Simulation summary

With r2SCAN+rVV10, we obtain for 1L-WSe2 on a Mo (111) electrode a work of adhesion W_adh for rigid separation of 1.292 J/m2, an interface distance d of 2.182 Å, a contact work function of 4.030 eV and a vacuum level change (sheet-covered minus bare surface) of 0.162 eV.
With r2SCAN+rVV10, we obtain for a Ti (0001) coating on α-cristobalite-structured SiO2 (101) an interface spacing of 1.23 Å.
Calculations on a-HfSiO4 with a Ga overlayer with r²SCAN (remark: a learned potential made the glass; this method failed a lab check: effective work function on HfO₂) yield a Φ_m,eff of 4.253 eV.
Calculations on ScRu on 6H-SiC(000-1) with r²SCAN yield an interfacial energy γ of 1.00 J/m2.